{"compound": "the Σ17 (410)[001] symmetric tilt grain boundary in rutile SnO2", "method": "r2SCAN", "remark": "not checked against measurements; a lower structure may exist; may depend on the cell's size", "separation energy [J m-2]": 1.57}
{"compound": "Σ41 (540)[001] symmetric tilt grain boundary in fcc Ir", "method": "PBEsol", "remark": "not checked against measurements; the work of separation may be too high; may not be converged", "separation energy [J m-2]": 5.21}
{"compound": "[1-10](221) symmetrical tilt boundary in rutile-type TiO2", "method": "PBEsol", "remark": "not checked against measurements; may depend on the cell's size", "separation energy [J m-2]": 1.19}
{"compound": "Σ51 (551)[1-10] symmetric tilt grain boundary in rock-salt TiN", "method": "r2SCAN", "remark": "not checked against measurements", "separation energy [J m-2]": 2.76}
{"compound": "Σ5 (430)/(100)[001] asymmetric tilt grain boundary in bcc Nb", "method": "r2SCAN", "remark": "not checked against measurements; may depend on the cell's size", "separation energy [J m-2]": 3.56}
{"compound": "Σ37 (43-70)[0001] symmetric tilt grain boundary in hcp Ru", "method": "RPBE", "remark": "not checked against measurements; the work of separation may be too high; may not be converged; may depend on the cell's size", "separation energy [J m-2]": 5.06}
{"compound": "Al (FCC) Sigma 13 (510) STGB with tilt axis [001]", "method": "RPBE", "remark": "not checked against measurements; the work of separation may be too high", "separation energy [J m-2]": 1.35}
{"compound": "(22-41) twin boundary in WC-type MoP", "method": "r2SCAN", "remark": "not checked against measurements", "separation energy [J m-2]": 3.15}
{"compound": "two CsCl-type RuAl(110) electrodes joined by 12.7 C atoms per nm²", "system": "written bottom/top, parallel close-packed rows", "method": "RPBE", "remark": "the same calculation in r2SCAN missed its lab check; an idealized interface; the parted faces rebuild; a lower structure may exist", "W_sep at the weakest cut [J m-2]": 2.67}
{"compound": "(31-44) twin boundary in WC-type TaN", "method": "PBEsol", "remark": "not checked against measurements; a lower structure may exist; the cut leaves faces that lie above the crystal's plain ones", "separation energy [J m-2]": 4.17}
{"compound": "the Σ21 (4-21)[11-2] symmetric tilt grain boundary in fcc Cu", "method": "RPBE", "remark": "not checked against measurements", "separation energy [J m-2]": 2.04}
{"compound": "the Σ3 (22-1)/(001)[1-10] asymmetric tilt grain boundary in fcc Rh", "method": "RPBE", "remark": "not checked against measurements", "separation energy [J m-2]": 3.14}